Calculated properties

crystal & symmetry & system & functional & result \\
\hline
Cu2F2SSeSr2 & P4mm, #99 & point defect Mg_Cu, substituted fraction x = 1/8 & r2SCAN+rVV10 & substitution energy E_sub 0.46 eV \\
(110) Co2Sc5 surface & C2/c, #15 & 10.8 Å slab & BEEF-vdW & electronic density of states near the Fermi level (within about 0.2 eV) 1.091 states/eV per atom \\
GeHfPt & Pnma, #62 & point defect Sn_Ge, substituted fraction x = 1/8 & r2SCAN meta-GGA & unit-cell edge length a 6.665 Å; length of lattice vector b 3.993 Å; c-axis lattice parameter 7.693 Å; doped-site bond distance d_avg, averaged over the 9 nearest neighbours 2.796 Å; relative variation of the volume per atom 2.006 % \\
PtPd4Cu4 & I4/mmm & (100) surface, 8.0 Å film & HSE06 hybrid DFT & electronic density of states near the Fermi level (within about 0.2 eV) 0.507 states/eV per atom \\